Calculated properties

With BEEF-vdW, we obtain for Ni3GeS2 (No. 194) a volume per atom of 16.4 Å^3/atom. Calculations on Be2Hf (P6/mmm) with MS0 yield a volume per atom of 12.9 Å^3/atom. Calculations on TiPt2S2Se4 (P3m1) (at 0.5 GPa) with r²SCAN+D3(BJ)-ATM yield a volume per atom of 20.7 Å^3/atom. Calculations on Hg5ZnS4TeSe (Pm) (at 0.5 GPa) with PET-MAD-S 1.6 (machine-learned potential) yield a volume per atom of 26.7 Å^3/atom. With DFT (PBEsol), we obtain for SrBaNaO6At (No. 216) a volume per atom of 14.7 Å^3/atom. Calculations on K2TlBr3 (Immm) with DFT (PBEsol) yield a volume per atom of 35.2 Å^3/atom. Calculations on H4MnBi3NS6 (R3) with PET-OMat-S (machine-learned potential) yield a volume per atom of 20.1 Å^3/atom. Calculations on the Cr-Ru-Rh compound CrRu2Rh6 (No. 12) (-1.2% isotropic strain within the (001) plane) with DFT (PBEsol) yield a volume per atom of 13.0 Å^3/atom.